Computed values

[DFT-LDA] Co3AgCu3 (11-20) (R3m, #160), 5.1 Å film: density of states within about 0.2 eV of the Fermi energy = 0.794 states/eV per atom, electron spin polarization in an energy window around EF = -56.04 %, maximum site-projected spin moment = 1.811 μ_B
[HSEsol] Sn2O3, two-dimensional (2D) nanosheet: calculated largest eigenvalue gap in the neighborhood of the Fermi level = 2.837 eV, calculated highest occupied to lowest unoccupied eigenvalue gap = 2.837 eV
[DFT-LDA] KSnFI2 (P21/m), sheet, 1 layer (remark: doubtful: it includes the strain energy of another functional's geometry): enthalpy of formation = -1.8 eV atom⁻¹
[r2SCAN meta-GGA] KMg2Cd2As3 (R-3m): average volume per atom = 26 Å³ per atom
[rev-vdW-DF2] La4H8BrCl3 (Pm, #6): effective mass of electrons = 3.03 m₀
[HSE06 hybrid DFT] IrRh3 (I4/mmm, #139), Mn incorporated on the Rh sublattice (site 1 of 2), 1 in 24 (remark: doubtful): net μ_spin per cell = 2.103 μ_B
[r2SCAN+rVV10] Cs2RbCr3Se6 (Cm, #8): net spin moment = 0.8 μB per atom
[PET-OMat-S (machine-learned potential)] Ta (0001) (P63/mmc, #194), 9.3 Å film: E_surf = 3.0 J/m² [measured: Ta (bcc, Im-3m): mean surface energy 2.9 J/m² (value for 0 K)]
[r2SCAN+D3(BJ)-ATM] InAl7N8 (Cm, #8), neutral interstitial In, 32-atom cell, from the pure elements: E_form = 11.9 eV
[HSE06 hybrid DFT] CaCoGa4 (Pmma, #51), neutral Co vacancy, 24-atom cell: density of states within about 0.4 eV of the Fermi energy = 0.223 states/eV per atom
[MACE-MPA-0 (machine-learned potential)] Mn2Co3Al (Cmmm, #65): average volume per atom = 12 Å³ per atom
[SevenNet-l3i5 (machine-learned potential)] HfZr2SSe5 (P3m1, #156), Cl incorporated on the Se sublattice (site 3 of 5), 1 in 20 (remark: doubtful: it includes the strain energy of another functional's geometry): substitution energy E_sub = -0.6 eV